DFT results

Within r2SCAN+rVV10, the reaction [C2H3O2]* + RuCpEt(CO)2 → [C2H3O2]Ru(C5H5)Et(CO)* + CO (RuCpEt(CO)2 = dicarbonyl(cyclopentadienyl)(ethyl)ruthenium) at a full inhibitor layer of acetic acid (bound by AcOH + OH* → C2H3O2* + H2O; 0.7 per nm²) on methylated amorphous SiO2 (a model of SiOCH), with 2.8 Si-CH3 and 1.4 OH per nm² (1.45 nm² cell) (remark: an unconfirmed saddle; one patch of a glass that a learned potential made; the slab may have a lower form) is found to have a Bader partial charge on the reacting O atom in the transition-state structure of -1.21 e, a Bader partial charge on the reacting Ru atom in the transition-state structure of 0.84 e and a Bader partial charge on the reacting C atom in the transition-state structure of 1.08 e.